First-principles data

With r2SCAN+rVV10, we obtain for Y$_3$SiS$_2$ [Immm] a volume of 22.4 Å³ per atom.
Calculations on the hydrogen interstitial in La$_2$O$_2$(O$_2$) [C2/m] with r2SCAN, against HSE06's band edges yield a defect's donor level, below the conduction-band bottom of 3.59 eV, a defect's deepest level, from the nearer band edge of 1.69 eV, a defect's acceptor level, above the valence-band top of 1.69 eV and a formation energy of interstitial H⁺ at the valence-band top, from H2 gas of -1.38 eV.
Calculations on Co$_{25}$Ni$_4$ [I$\bar{4}$3m] with r2SCAN meta-GGA yield an energy of formation of 0.06 eV per atom.
Calculations on Pb$_6$GeO$_8$ [P6$_3$mc] with r2SCAN meta-GGA yield a shear modulus of 19 GPa and a Young's modulus of 46 GPa.
Calculations on Ag$_3$GeTe$_4$ [Pm$\bar{3}$m] with r2SCAN+rVV10 yield a volume of 24.6 Å³ per atom.
Calculations on TiRu$_3$Si$_2$ [P4/mmm] with r2SCAN meta-GGA yield a volume of 13.0 Å³ per atom.
With r2SCAN meta-GGA, we obtain for AuBe5-type HfNi$_5$ a net moment of 0.25 μB per atom.
Calculations on TiBaN2 [P4/nmm] with r2SCAN meta-GGA yield a bulk modulus of 111 GPa.
Calculations on Nb$_4$AlC$_3$ [P6$_3$/mmc] (without spin polarization) with r2SCAN meta-GGA yield a volume of 13.0 Å³ per atom.
Calculations on the (131) Nb$_3$GaSi surface [Cmmm] with the study of adsorption in HSE06+D4 (starting from r2SCAN's structures) yield an adsorption energy of H by HSE06+D4 of -1.49 eV.
With r2SCAN meta-GGA, we obtain for YIrSn [Pnma] a volume of 21.2 Å³ per atom.
With r2SCAN meta-GGA, we obtain for CaMg$_5$ [P$\bar{6}$2m] a volume of 25.6 Å³ per atom.
With r2SCANh, we obtain for Li$_{12}$AuPa$_3$Se$_{16}$ [C2] a density of 5.37 g/cm³ and an energy above competing phases of 53 meV/atom.
With r2SCAN meta-GGA, we obtain for V2Mo [Fmmm] a volume of 14.0 Å³ per atom.
With HSE06 hybrid DFT, we obtain for MgGa2GeN4 [I-42m] a net moment of 0.00 μB per atom.
Calculations on Y6CuAg2 [P-62m] with r2SCAN+rVV10 yield a density of 5.67 g/cm³, a cohesive energy of 4.18 eV/atom and a states at Fermi level of 0.98 per eV per atom.